First-principles data

LDA run on hexagonal LaCu2Al3 (space group P6/mmm) finished: E_form = -0.46 eV/atom
r2SCAN+D3(BJ) run on monoclinic AuAsSe (space group Cm), fixed AuAsTe cell (remark: without LO-TO splitting) finished: highest phonon wavenumber at q = 0 (without LO–TO splitting) = 257 cm-1
HSE run on rhombohedral Ag5H4F (space group R-3m), fixed Na5H4F cell finished: calculated E_g (direct) = 1.480 eV
HSE run on AlInGaBAs4 (space group Pm) finished: calculated E_g (direct) = 1.018 eV
r²SCAN run on beta-Sn (space group I4_1/amd), -0.5% uniaxial strain parallel to [001] finished: average transverse strain = 0.154 %
HSE run on cubic BeSiB (space group F-43m), fixed BeAlB cell finished: calculated band gap = 0.00 eV
GFN1-xTB (tight binding) run on tetragonal V4WC4 (space group I4/m) finished: compression modulus = 210 GPa
GW (G0W0@PBE) run on triclinic PI3 (space group P-1) finished: calculated E_g (direct) = 3.216 eV